With HSE06, we obtain for trigonal CuSrO6I in P312, trigonal (+0.75% uniaxial strain along [1-100]) a maximum spin magnetic moment on a single atom of 1.094 μB, an elastic strain energy of 0.363 meV atom⁻¹ and a uniaxial stress (tension positive) of 1.164 GPa. With PBEsol, we obtain for monoclinic ordered Ca2SiSe3.5S0.5 in Pm, monoclinic a static dielectric constant κ of 13.3.